First-principles data

Cs2CaCd2O4 (space group C2/m, #12), neutral Ca on the Cd site, calculated in a cell of 27 atoms
functional: DD-RSH-CAM
calculated widest DOS gap near the Fermi level EF: 4.125 eV
calculated E_LUMO − E_HOMO: 4.125 eV

ordered Mg0.5Hg0.25Zn0.25S (space group P3m1, #156), neutral S vacancy (next to 1 Hg and 3 Zn), calculated in a cell of 32 atoms
functional: HISS
calculated widest DOS gap near the Fermi level EF: 2.394 eV
calculated E_LUMO − E_HOMO: 2.394 eV

BaAu2O2 (space group Fddd), Sr substituting for Ba, 1 in 6
functional: r²SCAN0
calculated widest DOS gap near the Fermi level EF: 3.526 eV
calculated E_LUMO − E_HOMO: 3.526 eV

CdGePAs (space group C2, #5), Sb-for-Ge substitution, sublattice concentration 1/10
functional: r2SCAN meta-GGA
calculated widest DOS gap near the Fermi level EF: 0.483 eV
calculated E_LUMO − E_HOMO: 0.000 eV

MgMnVP2O8F2 (space group P-1, #2), neutral F vacancy, calculated in a cell of 30 atoms
functional: r2SCAN meta-GGA
calculated widest DOS gap near the Fermi level EF: 0.996 eV
calculated E_LUMO − E_HOMO: 0.095 eV

Bi2S3O12 (space group C2/c, #15), Br-for-O substitution (site 1 of 6), sublattice concentration 1/24
functional: HISS
remark: doubtful
calculated widest DOS gap near the Fermi level EF: 2.648 eV

MgCd6SeTe6 (space group R3m, #160), neutral Te vacancy (site 5 of 6), calculated in a cell of 42 atoms
functional: PBEsol+D3
calculated widest DOS gap near the Fermi level EF: 0.775 eV
calculated E_LUMO − E_HOMO: 0.775 eV

SnZnSeTe (space group Cm, #8)
functional: HSE06 hybrid DFT
calculated widest DOS gap near the Fermi level EF: 0.764 eV
calculated E_LUMO − E_HOMO: 0.764 eV

PdSnS4 (space group C2/m, #12), Br-for-S substitution (next to 1 Pd and 2 Sn), sublattice concentration 1/36
functional: sX-LDA
remark: doubtful
calculated widest DOS gap near the Fermi level EF: 0.741 eV

Sr3Ga2As4 (space group C2/c, #15), neutral As vacancy (site 2 of 2), calculated in a cell of 36 atoms
functional: DD-RSH-CAM
remark: doubtful: the moment doesn't fit the electron count, so bands are partly filled on this k-mesh
calculated widest DOS gap near the Fermi level EF: 0.487 eV
calculated E_LUMO − E_HOMO: 0.000 eV
total spin moment ms of the cell: 0.750 μ_B
max. atomic spin moment ms: 0.092 μ_B

ordered Mg0.75Zn0.25O (space group P-43m, #215), P-for-O substitution, sublattice concentration 1/16
functional: DFT (PBEsol)
calculated widest DOS gap near the Fermi level EF: 1.159 eV
calculated E_LUMO − E_HOMO: 0.000 eV

ordered Cs1.5Rb0.5AgBi (space group Pm, #6), neutral Ar at an interstitial site, calculated in a cell of 32 atoms
functional: HSE12
calculated widest DOS gap near the Fermi level EF: 1.499 eV
calculated E_LUMO − E_HOMO: 1.499 eV

Mg2SiO4 (space group P-3m1, #164), Pb-for-Si substitution, sublattice concentration 1/4
functional: HSE06 hybrid DFT
calculated widest DOS gap near the Fermi level EF: 3.889 eV
calculated E_LUMO − E_HOMO: 3.889 eV
experiment: undoped Mg2SiO4 (forsterite, Pnma): band gap 7.8 eV

ordered YSc2.5In0.5N4 (space group C2/m, #12)
functional: r2SCAN meta-GGA
calculated widest DOS gap near the Fermi level EF: 0.795 eV
calculated E_LUMO − E_HOMO: 0.795 eV

roquesite (CuInS2)
functional: B3LYP
calculated widest DOS gap near the Fermi level EF: 1.475 eV
calculated E_LUMO − E_HOMO: 1.475 eV
experiment: band gap 1.55 eV (chalcopyrite)

zincblende InSb (space group F-43m, #216)
functional: HSE06 hybrid DFT
calculated widest DOS gap near the Fermi level EF: 0.465 eV
calculated E_LUMO − E_HOMO: 0.465 eV
experiment: band gap 0.17 eV (sphalerite, 300 K, direct)

Rb5NaO2Te (space group P4/mmm, #123), As-for-Te substitution, sublattice concentration 1/4
functional: HSE06 hybrid DFT
calculated widest DOS gap near the Fermi level EF: 1.187 eV
calculated E_LUMO − E_HOMO: 1.187 eV
total spin moment ms of the cell: 1 μ_B
max. atomic spin moment ms: 0.336 μ_B

RbICl6 (space group C2/m), F substituting for Cl (site 1 of 2), 1 in 24
functional: HSE06 hybrid DFT
remark: doubtful: the cells may differ in a second way, such as a distortion that only some of them made, so their differences needn't come from the stated change
calculated widest DOS gap near the Fermi level EF: 2.489 eV
calculated E_LUMO − E_HOMO: 2.489 eV

Zr4SnSe10, Sc-for-Zr substitution (site 1 of 2) in a sheet, 12.5% Sc doping
functional: r2SCAN meta-GGA
calculated widest DOS gap near the Fermi level EF: 0.718 eV
calculated E_LUMO − E_HOMO: 0.000 eV

pyrite-type PtP2, As-for-P substitution, sublattice concentration 1/32
functional: PBE0@PBE
calculated widest DOS gap near the Fermi level EF: 2.162 eV
calculated E_LUMO − E_HOMO: 2.162 eV

CdBiS2Cl (space group C2/m, #12)
functional: r2SCAN meta-GGA
calculated widest DOS gap near the Fermi level EF: 2.160 eV
calculated E_LUMO − E_HOMO: 2.160 eV

MgCd2SSe2 (space group Cm, #8), Br-for-Se substitution (site 4 of 4), sublattice concentration 1/12
functional: HSE06 hybrid DFT
calculated widest DOS gap near the Fermi level EF: 1.987 eV
calculated E_LUMO − E_HOMO: 0.000 eV

HfNH (space group F-43m, #216), As-for-N substitution, 12.5% As doping
functional: HSE06 hybrid DFT
calculated widest DOS gap near the Fermi level EF: 2.330 eV
calculated E_LUMO − E_HOMO: 2.330 eV

HfGeO4 (space group C2/c), Bi substituting for Hf, 1 in 4
functional: DD-PBE0
calculated widest DOS gap near the Fermi level EF: 3.798 eV
calculated E_LUMO − E_HOMO: 0.000 eV